Relaxed structures from a DFT study of CHCCHCHC adsorbed on Al/Cu-terminated η2-CuAl(001) (axes b < c < a)

They can include metastable forms and reference structures, such as a clean host or a free molecule. Learned potentials proposed many of the starting structures, and made any amorphous part.

A slab (Al60C5Cu55H3), relaxed in rev-vdW-DF2 with the first 80 atoms held:
123
Lattice="11.861 0 0 -5.7262 10.3872 0 0 0 27.5" pbc="T T F"
Al 3.222 1.439 6
Cu 5.719 1.651 6.026
Al -0.295 3.516 6
Cu 2.202 3.728 6.026
Al 8.048 5.594 6
Cu -1.315 5.806 6.026
Al 4.531 7.671 6
Cu 7.028 7.883 6.026
Al 1.013 9.749 6
Cu 3.511 9.961 6.026
Al 8.217 1.863 6.053
Al 4.699 3.94 6.053
Al 1.182 6.018 6.053
Al -2.335 8.095 6.053
Al 6.008 10.173 6.053
Cu 1.074 1.818 7.314
Cu 9.417 3.895 7.314
Cu 5.9 5.973 7.314
Cu 2.382 8.05 7.314
Cu -1.135 10.128 7.314
Cu 10.333 1.429 7.399
Cu 6.815 3.507 7.399
Cu 3.298 5.584 7.399
Cu -0.219 7.662 7.399
Cu -3.737 9.739 7.399
Al 5.745 1.694 8.638
Al 2.228 3.772 8.638
Al -1.29 5.849 8.638
Al 7.054 7.926 8.638
Al 3.536 10.004 8.638
Al 2.954 0.985 8.86
Al -0.563 3.063 8.86
Al 7.78 5.14 8.86
Al 4.263 7.217 8.86
Al 0.745 9.295 8.86
Al 0.163 0.276 9.083
Al 8.507 2.353 9.083
Al 4.989 4.431 9.083
Al 1.472 6.508 9.083
Al -2.046 8.586 9.083
Cu 7.436 0.541 10.321
Cu 3.919 2.618 10.321
Cu 0.401 4.696 10.321
Cu -3.116 6.773 10.321
Cu 5.227 8.851 10.321
Cu 4.834 0.152 10.406
Cu 1.317 2.229 10.406
Cu -2.201 4.307 10.406
Cu 6.143 6.384 10.406
Cu 2.625 8.462 10.406
Al 9.552 0.107 11.668
Cu 0.189 0.319 11.694
Al 2.686 0.531 11.72
Al 6.035 2.185 11.668
Cu 8.532 2.397 11.694
Al -0.832 2.608 11.72
Al 2.517 4.262 11.668
Cu 5.015 4.474 11.694
Al 7.512 4.686 11.72
Al -1 6.34 11.668
Cu 1.497 6.551 11.694
Al 3.995 6.763 11.72
Al -4.518 8.417 11.668
Cu -2.02 8.629 11.694
Al 0.477 8.841 11.72
Cu 7.404 0.486 12.982
Cu 3.886 2.564 12.982
Cu 0.369 4.641 12.982
Cu -3.148 6.718 12.982
Cu 5.195 8.796 12.982
Cu 4.802 0.097 13.067
Cu 1.284 2.175 13.067
Cu -2.233 4.252 13.067
Cu 6.111 6.33 13.067
Cu 2.593 8.407 13.067
Al 0.214 0.362 14.305
Al 8.557 2.44 14.305
Al 5.04 4.517 14.305
Al 1.523 6.595 14.305
Al -1.995 8.672 14.305
Al 5.764 1.787 14.519
Al -1.264 5.93 14.512
Al 7.116 7.998 14.513
Al 2.257 3.757 14.598
Al 3.546 10.029 14.572
Al 3.005 0.998 14.737
Al -0.575 3.11 14.715
Al 7.805 5.182 14.749
Al 4.32 7.265 14.757
Al 0.758 9.351 14.792
Cu 0.639 5.05 16.029
Cu 3.192 5.467 15.965
Cu 7.659 0.966 16.112
Cu 10.257 1.311 16.066
Cu 6.705 3.38 16.083
Cu -0.27 7.485 16.07
Cu 5.492 9.3 16.133
Cu -3.808 9.591 16.083
Cu 4.143 3.074 16.216
Cu -2.869 7.207 16.179
Al 0.637 1.046 17.113
Al 8.904 3.081 17.12
Al 5.323 5.189 17.137
Al -1.565 9.272 17.122
Cu 3.077 1.129 17.237
Cu -0.482 3.229 17.213
Cu 7.823 5.314 17.248
Al 5.539 1.281 17.32
Al -1.502 5.472 17.292
Cu 4.21 7.453 17.256
Al 6.758 7.557 17.303
Cu 0.946 9.334 17.344
Al 3.461 9.921 17.414
Al 1.696 6.8 17.549
Al 2.031 3.482 17.671
C 2.625 8.448 18.343
C 1.969 5.84 19.278
C 2.155 4.493 19.371
C 2.602 8.123 19.773
C 2.303 6.859 20.24
H 2.522 4.052 20.316
H 2.878 8.897 20.5
H 2.389 6.635 21.312

A slab (Al60C5Cu55H3), relaxed in rev-vdW-DF2 with the first 80 atoms held:
123
Lattice="11.861 0 0 -5.7262 10.3872 0 0 0 27.5" pbc="T T F"
Al 3.222 1.439 6
Cu 5.719 1.651 6.026
Al -0.295 3.516 6
Cu 2.202 3.728 6.026
Al 8.048 5.594 6
Cu -1.315 5.806 6.026
Al 4.531 7.671 6
Cu 7.028 7.883 6.026
Al 1.013 9.749 6
Cu 3.511 9.961 6.026
Al 8.217 1.863 6.053
Al 4.699 3.94 6.053
Al 1.182 6.018 6.053
Al -2.335 8.095 6.053
Al 6.008 10.173 6.053
Cu 1.074 1.818 7.314
Cu 9.417 3.895 7.314
Cu 5.9 5.973 7.314
Cu 2.382 8.05 7.314
Cu -1.135 10.128 7.314
Cu 10.333 1.429 7.399
Cu 6.815 3.507 7.399
Cu 3.298 5.584 7.399
Cu -0.219 7.662 7.399
Cu -3.737 9.739 7.399
Al 5.745 1.694 8.638
Al 2.228 3.772 8.638
Al -1.29 5.849 8.638
Al 7.054 7.926 8.638
Al 3.536 10.004 8.638
Al 2.954 0.985 8.86
Al -0.563 3.063 8.86
Al 7.78 5.14 8.86
Al 4.263 7.217 8.86
Al 0.745 9.295 8.86
Al 0.163 0.276 9.083
Al 8.507 2.353 9.083
Al 4.989 4.431 9.083
Al 1.472 6.508 9.083
Al -2.046 8.586 9.083
Cu 7.436 0.541 10.321
Cu 3.919 2.618 10.321
Cu 0.401 4.696 10.321
Cu -3.116 6.773 10.321
Cu 5.227 8.851 10.321
Cu 4.834 0.152 10.406
Cu 1.317 2.229 10.406
Cu -2.201 4.307 10.406
Cu 6.143 6.384 10.406
Cu 2.625 8.462 10.406
Al 9.552 0.107 11.668
Cu 0.189 0.319 11.694
Al 2.686 0.531 11.72
Al 6.035 2.185 11.668
Cu 8.532 2.397 11.694
Al -0.832 2.608 11.72
Al 2.517 4.262 11.668
Cu 5.015 4.474 11.694
Al 7.512 4.686 11.72
Al -1 6.34 11.668
Cu 1.497 6.551 11.694
Al 3.995 6.763 11.72
Al -4.518 8.417 11.668
Cu -2.02 8.629 11.694
Al 0.477 8.841 11.72
Cu 7.404 0.486 12.982
Cu 3.886 2.564 12.982
Cu 0.369 4.641 12.982
Cu -3.148 6.718 12.982
Cu 5.195 8.796 12.982
Cu 4.802 0.097 13.067
Cu 1.284 2.175 13.067
Cu -2.233 4.252 13.067
Cu 6.111 6.33 13.067
Cu 2.593 8.407 13.067
Al 0.214 0.362 14.305
Al 8.557 2.44 14.305
Al 5.04 4.517 14.305
Al 1.523 6.595 14.305
Al -1.995 8.672 14.305
Al 5.766 1.756 14.516
Al 2.284 3.84 14.512
Al 7.085 8.027 14.511
Al 3.576 10.056 14.52
Al -1.268 5.85 14.591
Al 2.971 1.018 14.749
Al 7.775 5.181 14.749
Al 4.293 7.258 14.75
Al 0.771 9.345 14.731
Al -0.502 3.1 14.794
Cu 10.25 1.279 16.034
Cu 6.731 3.328 16.043
Cu -2.879 7.158 16.015
Cu -0.325 7.566 15.996
Cu 7.652 0.906 16.138
Cu 0.638 5.128 16.147
Cu 3.228 5.43 16.074
Cu -3.775 9.565 16.113
Cu 4.161 3.036 16.177
Cu 5.498 9.265 16.178
Al 0.545 0.987 17.139
Al 5.465 5.103 17.131
Al 1.873 7.187 17.119
Al 5.437 1.199 17.248
Cu 7.983 5.186 17.248
Cu 4.388 7.333 17.249
Cu 0.817 9.394 17.241
Cu 3 1.114 17.251
Al 8.753 2.728 17.343
Cu -0.593 3.288 17.346
Al 1.937 3.381 17.295
Al 6.9 7.487 17.297
Al 3.312 9.588 17.295
Al -1.355 5.811 17.572
Al -1.709 9.117 17.636
C -2.298 4.17 18.336
C -1.663 6.787 19.282
C -1.846 8.136 19.356
C -2.314 4.503 19.764
C -2.02 5.767 20.236
H -2.226 8.584 20.292
H 9.247 3.734 20.488
H -2.13 5.993 21.305

A slab (Al60C5Cu55H3), relaxed in rev-vdW-DF2 with the first 80 atoms held:
123
Lattice="11.861 0 0 -5.7262 10.3872 0 0 0 27.5" pbc="T T F"
Al 3.222 1.439 6
Cu 5.719 1.651 6.026
Al -0.295 3.516 6
Cu 2.202 3.728 6.026
Al 8.048 5.594 6
Cu -1.315 5.806 6.026
Al 4.531 7.671 6
Cu 7.028 7.883 6.026
Al 1.013 9.749 6
Cu 3.511 9.961 6.026
Al 8.217 1.863 6.053
Al 4.699 3.94 6.053
Al 1.182 6.018 6.053
Al -2.335 8.095 6.053
Al 6.008 10.173 6.053
Cu 1.074 1.818 7.314
Cu 9.417 3.895 7.314
Cu 5.9 5.973 7.314
Cu 2.382 8.05 7.314
Cu -1.135 10.128 7.314
Cu 10.333 1.429 7.399
Cu 6.815 3.507 7.399
Cu 3.298 5.584 7.399
Cu -0.219 7.662 7.399
Cu -3.737 9.739 7.399
Al 5.745 1.694 8.638
Al 2.228 3.772 8.638
Al -1.29 5.849 8.638
Al 7.054 7.926 8.638
Al 3.536 10.004 8.638
Al 2.954 0.985 8.86
Al -0.563 3.063 8.86
Al 7.78 5.14 8.86
Al 4.263 7.217 8.86
Al 0.745 9.295 8.86
Al 0.163 0.276 9.083
Al 8.507 2.353 9.083
Al 4.989 4.431 9.083
Al 1.472 6.508 9.083
Al -2.046 8.586 9.083
Cu 7.436 0.541 10.321
Cu 3.919 2.618 10.321
Cu 0.401 4.696 10.321
Cu -3.116 6.773 10.321
Cu 5.227 8.851 10.321
Cu 4.834 0.152 10.406
Cu 1.317 2.229 10.406
Cu -2.201 4.307 10.406
Cu 6.143 6.384 10.406
Cu 2.625 8.462 10.406
Al 9.552 0.107 11.668
Cu 0.189 0.319 11.694
Al 2.686 0.531 11.72
Al 6.035 2.185 11.668
Cu 8.532 2.397 11.694
Al -0.832 2.608 11.72
Al 2.517 4.262 11.668
Cu 5.015 4.474 11.694
Al 7.512 4.686 11.72
Al -1 6.34 11.668
Cu 1.497 6.551 11.694
Al 3.995 6.763 11.72
Al -4.518 8.417 11.668
Cu -2.02 8.629 11.694
Al 0.477 8.841 11.72
Cu 7.404 0.486 12.982
Cu 3.886 2.564 12.982
Cu 0.369 4.641 12.982
Cu -3.148 6.718 12.982
Cu 5.195 8.796 12.982
Cu 4.802 0.097 13.067
Cu 1.284 2.175 13.067
Cu -2.233 4.252 13.067
Cu 6.111 6.33 13.067
Cu 2.593 8.407 13.067
Al 0.214 0.362 14.305
Al 8.557 2.44 14.305
Al 5.04 4.517 14.305
Al 1.523 6.595 14.305
Al -1.995 8.672 14.305
Al 5.788 1.777 14.51
Al 2.321 3.806 14.466
Al 7.117 8.005 14.523
Al -1.336 5.886 14.554
Al 3.559 10.032 14.596
Al 7.756 5.201 14.75
Al 2.987 1.025 14.754
Al -0.552 3.063 14.787
Al 4.309 7.268 14.785
Al 0.77 9.364 14.77
Cu 0.594 4.996 15.816
Cu 3.212 5.41 16.004
Cu -0.315 7.505 15.962
Cu 6.737 3.356 16.081
Cu -3.821 9.605 16.098
Cu 7.709 0.957 16.16
Cu 10.271 1.299 16.171
Cu 4.21 3.025 16.179
Cu -2.859 7.221 16.232
Cu 5.475 9.271 16.165
Al 8.954 3.12 17.115
Al 5.376 5.148 17.135
Al -1.579 9.254 17.146
Al 0.612 1.023 17.175
Cu 3.086 1.121 17.258
Al 5.566 1.24 17.307
Al 2.045 3.426 17.255
Cu 7.868 5.304 17.261
Al 1.632 6.781 17.31
Cu 4.207 7.362 17.321
Al 6.769 7.53 17.323
Cu 0.924 9.317 17.286
Cu -0.385 3.334 17.447
Al -1.476 5.562 17.482
Al 3.431 9.8 17.465
C 2.528 8.29 18.329
C 0.816 5.974 18.934
C -0.199 4.994 18.956
C 2.161 7.874 19.67
H -0.584 4.645 19.93
C 1.35 6.767 19.985
H 2.518 8.474 20.52
H 1.102 6.587 21.04

A slab (Al60C5Cu55H3), relaxed in rev-vdW-DF2 with the first 80 atoms held:
123
Lattice="11.861 0 0 -5.7262 10.3872 0 0 0 27.5" pbc="T T F"
Al 3.222 1.439 6
Cu 5.719 1.651 6.026
Al -0.295 3.516 6
Cu 2.202 3.728 6.026
Al 8.048 5.594 6
Cu -1.315 5.806 6.026
Al 4.531 7.671 6
Cu 7.028 7.883 6.026
Al 1.013 9.749 6
Cu 3.511 9.961 6.026
Al 8.217 1.863 6.053
Al 4.699 3.94 6.053
Al 1.182 6.018 6.053
Al -2.335 8.095 6.053
Al 6.008 10.173 6.053
Cu 1.074 1.818 7.314
Cu 9.417 3.895 7.314
Cu 5.9 5.973 7.314
Cu 2.382 8.05 7.314
Cu -1.135 10.128 7.314
Cu 10.333 1.429 7.399
Cu 6.815 3.507 7.399
Cu 3.298 5.584 7.399
Cu -0.219 7.662 7.399
Cu -3.737 9.739 7.399
Al 5.745 1.694 8.638
Al 2.228 3.772 8.638
Al -1.29 5.849 8.638
Al 7.054 7.926 8.638
Al 3.536 10.004 8.638
Al 2.954 0.985 8.86
Al -0.563 3.063 8.86
Al 7.78 5.14 8.86
Al 4.263 7.217 8.86
Al 0.745 9.295 8.86
Al 0.163 0.276 9.083
Al 8.507 2.353 9.083
Al 4.989 4.431 9.083
Al 1.472 6.508 9.083
Al -2.046 8.586 9.083
Cu 7.436 0.541 10.321
Cu 3.919 2.618 10.321
Cu 0.401 4.696 10.321
Cu -3.116 6.773 10.321
Cu 5.227 8.851 10.321
Cu 4.834 0.152 10.406
Cu 1.317 2.229 10.406
Cu -2.201 4.307 10.406
Cu 6.143 6.384 10.406
Cu 2.625 8.462 10.406
Al 9.552 0.107 11.668
Cu 0.189 0.319 11.694
Al 2.686 0.531 11.72
Al 6.035 2.185 11.668
Cu 8.532 2.397 11.694
Al -0.832 2.608 11.72
Al 2.517 4.262 11.668
Cu 5.015 4.474 11.694
Al 7.512 4.686 11.72
Al -1 6.34 11.668
Cu 1.497 6.551 11.694
Al 3.995 6.763 11.72
Al -4.518 8.417 11.668
Cu -2.02 8.629 11.694
Al 0.477 8.841 11.72
Cu 7.404 0.486 12.982
Cu 3.886 2.564 12.982
Cu 0.369 4.641 12.982
Cu -3.148 6.718 12.982
Cu 5.195 8.796 12.982
Cu 4.802 0.097 13.067
Cu 1.284 2.175 13.067
Cu -2.233 4.252 13.067
Cu 6.111 6.33 13.067
Cu 2.593 8.407 13.067
Al 0.214 0.362 14.305
Al 8.557 2.44 14.305
Al 5.04 4.517 14.305
Al 1.523 6.595 14.305
Al -1.995 8.672 14.305
Al 5.79 1.733 14.53
Al 2.28 3.841 14.513
Al -1.227 5.907 14.519
Al 7.076 8.008 14.511
Al 3.552 10.086 14.536
Al 7.792 5.168 14.701
Al 2.981 1.044 14.758
Al -0.535 3.124 14.807
Al 4.316 7.285 14.845
Al 0.776 9.336 14.769
Cu 6.736 3.34 15.995
Cu 10.228 1.309 16.073
Cu 3.229 5.439 16.067
Cu -2.839 7.219 16.061
Cu -0.285 7.5 16.141
Cu -3.82 9.626 16.081
Cu 4.149 3.007 16.166
Cu 0.65 5.123 16.156
Cu 5.465 9.274 16.153
Cu 7.707 0.976 16.265
Al 0.54 1.016 17.146
Cu 7.851 5.303 17.122
Al 5.316 4.913 17.227
Al 1.957 7.19 17.179
Al -1.626 9.29 17.154
Cu 3.022 1.135 17.279
Al 5.518 1.307 17.344
Al 8.821 3.004 17.299
Al 1.97 3.398 17.316
Al 6.971 7.73 17.311
Cu 0.864 9.423 17.274
Cu -0.576 3.273 17.365
Al -1.514 5.583 17.366
Al 3.353 9.582 17.36
Cu 4.47 7.292 17.459
C 6.28 6.21 18.346
C -1.852 4.018 18.838
C 8.774 4.735 18.789
C 6.785 5.887 19.665
H -1.424 3.759 19.821
C 7.962 5.192 19.884
H 6.215 6.21 20.547
H 8.285 4.991 20.915

A slab (Al60C5Cu55H3), relaxed in rev-vdW-DF2 with the first 80 atoms held:
123
Lattice="11.861 0 0 -5.7262 10.3872 0 0 0 27.5" pbc="T T F"
Al 3.222 1.439 6
Cu 5.719 1.651 6.026
Al -0.295 3.516 6
Cu 2.202 3.728 6.026
Al 8.048 5.594 6
Cu -1.315 5.806 6.026
Al 4.531 7.671 6
Cu 7.028 7.883 6.026
Al 1.013 9.749 6
Cu 3.511 9.961 6.026
Al 8.217 1.863 6.053
Al 4.699 3.94 6.053
Al 1.182 6.018 6.053
Al -2.335 8.095 6.053
Al 6.008 10.173 6.053
Cu 1.074 1.818 7.314
Cu 9.417 3.895 7.314
Cu 5.9 5.973 7.314
Cu 2.382 8.05 7.314
Cu -1.135 10.128 7.314
Cu 10.333 1.429 7.399
Cu 6.815 3.507 7.399
Cu 3.298 5.584 7.399
Cu -0.219 7.662 7.399
Cu -3.737 9.739 7.399
Al 5.745 1.694 8.638
Al 2.228 3.772 8.638
Al -1.29 5.849 8.638
Al 7.054 7.926 8.638
Al 3.536 10.004 8.638
Al 2.954 0.985 8.86
Al -0.563 3.063 8.86
Al 7.78 5.14 8.86
Al 4.263 7.217 8.86
Al 0.745 9.295 8.86
Al 0.163 0.276 9.083
Al 8.507 2.353 9.083
Al 4.989 4.431 9.083
Al 1.472 6.508 9.083
Al -2.046 8.586 9.083
Cu 7.436 0.541 10.321
Cu 3.919 2.618 10.321
Cu 0.401 4.696 10.321
Cu -3.116 6.773 10.321
Cu 5.227 8.851 10.321
Cu 4.834 0.152 10.406
Cu 1.317 2.229 10.406
Cu -2.201 4.307 10.406
Cu 6.143 6.384 10.406
Cu 2.625 8.462 10.406
Al 9.552 0.107 11.668
Cu 0.189 0.319 11.694
Al 2.686 0.531 11.72
Al 6.035 2.185 11.668
Cu 8.532 2.397 11.694
Al -0.832 2.608 11.72
Al 2.517 4.262 11.668
Cu 5.015 4.474 11.694
Al 7.512 4.686 11.72
Al -1 6.34 11.668
Cu 1.497 6.551 11.694
Al 3.995 6.763 11.72
Al -4.518 8.417 11.668
Cu -2.02 8.629 11.694
Al 0.477 8.841 11.72
Cu 7.404 0.486 12.982
Cu 3.886 2.564 12.982
Cu 0.369 4.641 12.982
Cu -3.148 6.718 12.982
Cu 5.195 8.796 12.982
Cu 4.802 0.097 13.067
Cu 1.284 2.175 13.067
Cu -2.233 4.252 13.067
Cu 6.111 6.33 13.067
Cu 2.593 8.407 13.067
Al 0.214 0.362 14.305
Al 8.557 2.44 14.305
Al 5.04 4.517 14.305
Al 1.523 6.595 14.305
Al -1.995 8.672 14.305
Al 5.784 1.777 14.527
Al 2.26 3.815 14.524
Al -1.263 5.929 14.528
Al 4.262 7.187 14.634
Al 7.154 7.926 14.563
Al 3.503 10.041 14.578
Al 2.973 1.016 14.741
Al -0.528 3.117 14.732
Al 7.85 5.165 14.773
Al 0.766 9.398 14.865
Cu 5.461 9.174 15.823
Cu 10.27 1.312 16
Cu 3.16 5.418 16.036
Cu 6.705 3.39 16.088
Cu -0.317 7.537 16.058
Cu -3.872 9.617 16.091
Cu 7.732 0.966 16.226
Cu 4.163 3.05 16.201
Cu 0.609 5.102 16.166
Cu -2.907 7.274 16.292
Cu 4.182 7.429 17.032
Al 8.89 3.089 17.131
Al 5.362 5.251 17.096
Cu 3.037 1.098 17.24
Cu -0.519 3.197 17.232
Al -1.588 9.292 17.162
Al 5.548 1.274 17.32
Al 1.924 3.282 17.261
Cu 7.776 5.391 17.284
Al -1.573 5.47 17.305
Al 1.732 7.038 17.277
Al 0.456 0.817 17.492
Cu 1.005 9.415 17.468
Al 6.684 7.758 17.606
Al 3.782 9.916 17.554
C 2.777 8.382 18.308
C 5.598 10.212 18.942
C 5.619 8.825 19.061
C 3.331 8.027 19.633
H 10.756 0.373 19.723
C 4.653 8.181 19.968
H 2.681 7.549 20.378
H 5.015 7.796 20.928
